{"formula": "double perovskite La2ZnTiO6", "case": "(010) surface plane, outermost layer O, subsurface O and La", "xc": "r2SCAN", "surface energy [J/m2]": 1.16}
{"formula": "BaSi6N8", "sg": "Imm2", "case": "(010) surface plane, outermost layer 2 N, subsurface N", "xc": "r2SCAN", "surface energy [J/m2]": 2.37}
{"formula": "K2Nd(NO3)5·2H2O", "sg": "Fdd2", "case": "(110) surface plane, outermost layer O (out of O3H), subsurface O, NO (out of NO2), half a layer of N, O (out of NO2), OH, O2H, K, NO2, O2H (out of O3H) and O2H", "xc": "r2SCAN", "surface energy [J/m2]": 0.19}
{"formula": "VO2", "sg": "Pbca", "case": "(021) surface plane, outermost layer 2 O, subsurface 2 V", "xc": "r2SCAN", "surface energy [J/m2]": 0.79}
{"formula": "CuC4N2H4Cl2", "sg": "C2/m", "case": "(100) surface plane, outermost layer 2 H, subsurface Cl", "xc": "r²SCAN+rVV10", "surface energy [J/m2]": 0.18}
{"formula": "La4V5Si4O22", "sg": "C2/m", "case": "(010) surface plane, outermost layer half a layer of V2O12, subsurface La4V3Si4O10", "xc": "r2SCAN", "surface energy [J/m2]": 1.56}
{"formula": "CdGeO3 ilmenite", "case": "(01-12) surface plane, outermost layer O, subsurface CdO", "xc": "r2SCAN", "surface energy [J/m2]": 1.08}
{"formula": "PtSi", "sg": "P4/nmm", "case": "(100) surface plane, outermost layer PtSi, subsurface PtSi", "xc": "r2SCAN", "surface energy [J/m2]": 1.30}
{"formula": "Ho2Ni2In", "sg": "Cmmm", "case": "(001) surface plane, outermost layer half a layer of Ho, subsurface Ni2In", "xc": "r2SCAN", "surface energy [J/m2]": 1.58}
{"formula": "LaPdAuGe2", "sg": "P4/nmm", "case": "(112) surface plane, outermost layer Pd, subsurface Ge", "xc": "r2SCAN", "surface energy [J/m2]": 1.00}
{"formula": "La2RhIn8", "sg": "P4/mmm", "case": "(113) surface, ending in 2 In over LaIn", "xc": "r2SCAN", "surface energy [J/m2]": 0.84}
{"formula": "apatite-type Sr5(PO4)3F", "case": "(10-11) surface plane, outermost layer half a layer of O, subsurface Sr, half a layer of O and O", "xc": "r2SCAN", "surface energy [J/m2]": 0.82}
{"formula": "SrCaAu4", "sg": "P6/mmm", "case": "(10-10) surface, ending in 2 Au over SrCa", "xc": "r2SCAN", "surface energy [J/m2]": 0.89}
{"formula": "CdIn4Sb4S", "sg": "R3m", "case": "(11-20) surface plane, outermost layer CdIn4Sb4S, subsurface CdIn4Sb4S", "xc": "r²SCAN+rVV10", "surface energy [J/m2]": 0.50}
{"formula": "B-type AlP3O9", "case": "(100) surface plane, outermost layer 2 O, subsurface Al", "xc": "r2SCAN", "surface energy [J/m2]": 0.69}
{"formula": "Ca2NiN2", "sg": "I4/mmm", "case": "(110) surface plane, outermost layer Ca2NiN2, subsurface Ca2NiN2", "xc": "r2SCAN", "surface energy [J/m2]": 0.75}
{"formula": "CrAu4", "sg": "I4/m", "case": "(121) surface plane, outermost layer CrAu4, subsurface CrAu4", "xc": "r2SCAN", "surface energy [J/m2]": 1.02}
{"formula": "YScZnGa", "sg": "F-43m", "case": "(110) surface plane, outermost layer YScZnGa, subsurface YScZnGa", "xc": "r2SCAN", "surface energy [J/m2]": 1.25}
{"formula": "RhBi2", "sg": "P21/c", "case": "(010) surface, ending in Bi over Rh", "xc": "r2SCAN", "surface energy [J/m2]": 0.78}
{"formula": "NdRe2", "sg": "P63/mmc", "case": "(0001) surface, ending in half a plane of Re over Nd", "xc": "r2SCAN", "surface energy [J/m2]": 1.73}
{"formula": "Pt2ZrIn", "sg": "Fm-3m", "case": "(100) surface plane, outermost layer half a layer of Pt, subsurface ZrIn", "xc": "r2SCAN", "surface energy [J/m2]": 1.68}
{"formula": "HfTiO4", "sg": "Cmmm", "case": "(010) surface plane, outermost layer O, subsurface HfTiO2", "xc": "r2SCAN", "surface energy [J/m2]": 0.99}
{"formula": "ErMoB4", "sg": "Pbam", "case": "(100) surface, ending in B (out of ErMoB) over B, ErMo (out of ErMoB) and B", "xc": "r2SCAN", "surface energy [J/m2]": 2.98}
{"formula": "AuGeP", "sg": "C2", "case": "(001) surface plane, outermost layer Ge, subsurface Au", "xc": "r2SCAN", "surface energy [J/m2]": 1.33}
{"formula": "DyCoGa5", "sg": "P4/mmm", "case": "(101) surface, ending in half a plane of Dy over Ga", "xc": "r2SCAN", "surface energy [J/m2]": 1.39}
{"formula": "Sc2AsSe", "sg": "P63/mmc", "case": "(10-10) surface plane, outermost layer Se (out of Sc2Se), subsurface 2 Sc (out of Sc2Se) and 2 As", "xc": "r2SCAN", "surface energy [J/m2]": 0.90}
{"formula": "CuB4O7", "sg": "Cmcm", "case": "(010) surface, ending in O over 2 B (out of B2O4), Cu, 4 O (out of B2O4) and 2 O", "xc": "r2SCAN", "surface energy [J/m2]": 0.64}
{"formula": "ScFeSi", "sg": "Pnma", "case": "(001) surface plane, outermost layer Sc, subsurface Si", "xc": "r2SCAN", "surface energy [J/m2]": 2.05}
{"formula": "HfP2", "sg": "Pnma", "case": "(210) surface plane, outermost layer Hf, subsurface 2 P", "xc": "r2SCAN", "surface energy [J/m2]": 1.18}
{"formula": "Sr3Mn2O8", "sg": "R-3m", "case": "(01-15) surface, ending in O over 2 O", "xc": "r²SCAN+U", "surface energy [J/m2]": 0.66}
{"formula": "BiInTaO6", "sg": "P42nm", "case": "(110) surface plane, outermost layer O, subsurface 2 O", "xc": "r2SCAN", "surface energy [J/m2]": 0.61}
{"formula": "SrNb6O16", "sg": "Amm2", "case": "(010) surface, ending in Nb2O2 over O", "xc": "r2SCAN", "surface energy [J/m2]": 1.17}